{"compound": "HMgNa3O8P2", "space_group": "P-1", "system": "neutral v_Na center (3-fold site), supercell size: 45 atoms", "method": "r²SCAN", "net spin magnetic moment per cell [Bohr magnetons]": 1, "highest spin moment of any atom [Bohr magnetons]": 0.097}
{"compound": "Ge3Si2", "space_group": "Imm2", "system": "Al substituting for Si (site 2 of 4), 1 in 20", "method": "HSE06", "energy of substitution [eV]": 0.62}
{"compound": "Mo3S4Se4W", "space_group": "Imm2", "system": "As_S center (next to 2 Mo and 1 W), 25% As doping", "method": "r²SCAN", "computed largest spacing between adjacent energy levels near the Fermi level [eV]": 0.656, "computed energy separation between the highest filled and lowest empty states [eV]": 0.000}
{"compound": "CsH6KSi(110) slab", "space_group": "F-43m", "system": "film thickness 8.6 Å", "method": "HISS+SOC", "ionization energy [eV]": 5.30}